Simulation summary

non-crystalline SiCN hydrogenated to 39 at.% H (cell formula Si36N22C28H54), reaction Si-N + NH3 → Si-NH2 + H-N of one molecule with one Si-N bond, at one 1.77 Å bond chosen for its low-energy transition state, attacked Si coordinated by 2 N and 2 C, leaving N by 1 H and 2 Si at 116° and 118° to that bond; r2SCAN+rVV10 (remark: not checked against measurements; the glass is a bond-switching model); reactant complex energy with respect to the isolated molecule and the empty glass: -0.45 eV